Calculated properties

[HSE06 ΔSCF on r2SCAN+rVV10 geometries] dried amorphous SiO2 surface with strained, exposed Si and a free OH density of 1.4 nm⁻², Cl atom (in Cl3Hf; bonded to Hf; one of 3 alike) of the adsorbed product of the step O-H* + HfCl4 → O-HfCl3* + HCl, coverage 0.69 per nm² (remark: its lab check passed, but had no case like this; one small patch, and a learned potential made the glass; the surface is metastable, as it has a lower form; the product may have lower forms): chlorine 2p3/2 ionisation energy referred to the adsorbate-free surface's vacuum level after calibration against a single measured line = 205.39 eV
[r2SCAN+rVV10//rev-vdW-DF2] CH3CH2O adsorbed on the Ru(0001) surface with 1.9 preadsorbed Cp ligands per nm², 1.59 nm² cell (remark: the same calculation in rev-vdW-DF2 missed its lab check on clean surfaces; the clean surface's cell may differ in width): ΔΔE_ads vs. clean surface (positive = weaker binding) = 0.23 eV